Simulation summary

crystal  symmetry  functional  result
orthorhombic intermetallic Zr3Nb  Cmcm  r²SCAN  mean atomic volume 22.0 A^3/atom
BiIn2TaO8  Cmmm  r²SCAN  E_f -1.92 eV/atom
monoclinic C32H20Cl4Cu2N2O8  C2/m  r²SCAN+rVV10  Pugh's ductility index (B/G) 2.45; speed of sound (longitudinal) 3.37 km/s; shear-wave speed c_s 1.73 km/s; Debye-averaged speed of sound 1.94 km/s; Debye temperature θ_D 254 K; theoretical minimum κ_L 0.74 W/(m K)
brannerite-type MgV2O6  C2/m  r²SCAN+rVV10  energy offset between the first and second valence bands 0.01 eV
rhombohedral intermetallic Ta2MnCo3  R-3m  r²SCAN  5d orbital population per Ta atom (occupied states) 4.1; mean energy of the filled tantalum 5d states measured from the Fermi level -2.76 eV; 3d orbital population per Mn atom (occupied states) 5.8; mean energy of the filled manganese 3d states measured from the Fermi level -2.63 eV; 3d orbital population per Co atom (occupied states) 7.8; mean energy of the filled cobalt 3d states measured from the Fermi level -2.34 eV
Na2PbPuSe4  P2/m  r²SCAN+rVV10  CBM effective mass 28.00 m_0
monoclinic Cs3SrCr2Cl9 (cesium strontium chromium chloride)  C2  r²SCAN+U+rVV10  J_s 0.22 T
orthorhombic iron diboride  Pmmn  r²SCAN  logarithmic volume derivative of the magnetic moment 4.85; bulk modulus B 274 GPa
orthorhombic BaYCuS3 (barium yttrium copper sulfide)  Cmcm  r²SCAN  electric field gradient V_zz at Cu -1.41 ×10²¹ V/m²; EFG asymmetry parameter η at the Cu site 0.53; abs(C_Q) for Cu 7.51 MHz; highest nuclear quadrupole resonance frequency of copper 3.93 MHz
SrPd5Te2  Immm  r²SCAN  electric field gradient V_zz at Sr 2.77 ×10²¹ V/m²; EFG asymmetry parameter η at the Sr site 0.25; abs(C_Q) for Sr 20.4 MHz; highest nuclear quadrupole resonance frequency of strontium 3.39 MHz; electric field gradient V_zz at Te -7.72 ×10²¹ V/m²; EFG asymmetry parameter η at the Te site 0.03
Rb2LiCaF6  P4/mmm  r²SCAN  E_f -3.03 eV/atom
Mg2AgIn  I4/mmm  r²SCAN  4d orbital population per Ag atom (occupied states) 9.8; mean energy of the filled silver 4d states measured from the Fermi level -5.31 eV; 5s orbital population per In atom (occupied states) 1.6; mean energy of the filled indium 5s states measured from the Fermi level -5.86 eV; 5p orbital population per In atom (occupied states) 3.4; mean energy of the filled indium 5p states measured from the Fermi level -2.77 eV